the gas-phase reaction BiH2(NMe2) → BiH2 + NMe2
functional: PBE0-D3(BJ)
Bi-N distance to the leaving ligand in the reactant: 2.143 Å
total Wiberg-Mayer bond order to the leaving ligand: 0.86
relaxed force constant of the bond that breaks: 212 N/m
Bader charge on the leaving ligand in the reactant: -0.46 e
electronic dissociation energy to unrelaxed fragments: 179 kJ/mol